Ta4Pd (I4/mmm) was studied in GGA-PBEsol, where its B0 equals 215 GPa. Within GGA-PBEsol, TaNb2C3 (P4/nmm) is found to have an elastic stiffness constant C33 of 708.4 GPa, an elastic stiffness constant C44 of 174.6 GPa, a Poisson's ratio from the Hill-averaged bulk and shear moduli of 0.232, a vL (polycrystal) of 7.777 km/s, a shear sound speed (polycrystalline) of 4.594 km/s and a Debye temperature from elastic wave velocities of 681.5 K.